ScRuIn (I4mm), (110) surface, 11.8 Å film by HISS (remark: doubtful) → E_vac − E_F 4.19 eV
In2AlSb3(001) surface (Pmmn), 10.5-Å-thick slab by WC → E_vac − E_F 4.20 eV
BaY4In5(101) surface (P4/mmm), 11.1-Å-thick slab by r2SCAN+SOC → E_vac − E_F 3.27 eV
Ti3W4(0001) surface (R-3m), 19.0-Å-thick slab by BEEF-vdW → E_vac − E_F 4.68 eV
SrMgZnGe2(100) surface (I-4m2), 6.6-Å-thick slab by DFT (r2SCAN) → E_vac − E_F 3.84 eV
Mg4Rh2SnGe(11-20) surface (P-6m2), 8.8-Å-thick slab by hybrid DFT (HSE06) → E_vac − E_F 4.16 eV
Pu (Fddd), (010) surface, 6.9 Å film by optB86b-vdW → E_vac − E_F 3.42 eV
YPd2Sn (P63/mmc), (10-10) surface, 11.8 Å film by hybrid DFT (HSE06) → E_vac − E_F 3.52 eV
WMoGe4, (110) film, about 9 Å thick, with Ti for the outermost Mo by HSE12 → E_vac − E_F 3.96 eV
LuCd, thin (110)-oriented layer, around 13 angstroms thick, outermost cadmium swapped out for palladium by DFT (r2SCAN) (remark: doubtful) → E_vac − E_F 3.46 eV
Ge3S2Se4, 2D sheet by DFT (LDA) (remark: doubtful: the result may owe much to the strain of another method's geometry) → E_vac − E_F 5.80 eV
TiTaNbIr(110) surface (F-43m), 11.2-Å-thick slab by DFT (PBEsol) → E_vac − E_F 4.50 eV
SrAuGa2Sn(100) surface (Imm2), 8.7-Å-thick slab by DFT (r2SCAN) → E_vac − E_F 3.87 eV
NiAgCu2In2(11-20) surface (P3m1), 6.6-Å-thick slab by optPBE-vdW (remark: doubtful: the cell's symmetry or starting geometry may have kept it from a lower structure) → E_vac − E_F 4.47 eV
Be2H3BO5 (P1), 2D sheet, 3 monolayers by HSE12s (remark: doubtful) → E_vac − E_F 2.33 eV
MnPt3Sb8(0001) surface (R-3), 7.4-Å-thick slab by DFT (PBEsol) (remark: not the ground state) → E_vac − E_F 4.53 eV
MgTi (P4/nmm), (101) surface, 8.2 Å film by SCAN+rVV10 → E_vac − E_F 3.67 eV
TiV2N(100) surface (P4/nmm), 4.5-Å-thick slab by DFT (PBEsol) → E_vac − E_F 3.63 eV
manganese disilicide(001) surface (I4/mmm), 3.7-Å-thick slab by HISS (remark: doubtful) → E_vac − E_F 4.94 eV
FeRh5Ga4(101) surface (P4/mmm), 11.7-Å-thick slab by DFT (PBEsol) → E_vac − E_F 4.23 eV
Mg2ScPd2(10-11) surface (P-3m1), 12.7-Å-thick slab by BLYP → E_vac − E_F 3.29 eV
Ti2RuNi2Al5(101) surface (P4/mmm), 5.7-Å-thick slab by HISS → E_vac − E_F 3.94 eV
ScHf2NiCu2Al3 (Amm2), (010) surface, 11.1 Å film by DFT (PBEsol) → E_vac − E_F 3.69 eV
NbPtS2Se2 (Pm), 2D sheet, 5 monolayers by r2SCAN+D3(BJ) (remark: doubtful) → E_vac − E_F 5.16 eV
NbIr(001) surface (Pmma), 4.8-Å-thick slab by DFT (PBEsol) → E_vac − E_F 4.37 eV
orthorhombic nickel germanide(110) surface (Pnma), 8.7-Å-thick slab by BEEF-vdW → E_vac − E_F 4.67 eV
Ta4NbIr5(101) surface (P4/mmm), 11.3-Å-thick slab by rev-vdW-DF2 → E_vac − E_F 4.59 eV
V2CrB6(10-10) surface (P6/mmm), 13.3-Å-thick slab by DFT (PBEsol) → E_vac − E_F 5.38 eV
Zr2MoGe2(100) surface (P4/mbm), 13.6-Å-thick slab by DFT (PBEsol) → E_vac − E_F 3.99 eV
MoIr2(010) surface (Cmcm), 14.3-Å-thick slab by r2SCAN+rVV10+SOC → E_vac − E_F 5.57 eV
HfMn4As2(100) surface (P42/mnm), 10.4-Å-thick slab by DFT (PBEsol) (remark: doubtful) → E_vac − E_F 4.33 eV
SrMgAg (P4/nmm), (100) surface, 6.8 Å film by hybrid DFT (HSE06) → E_vac − E_F 2.95 eV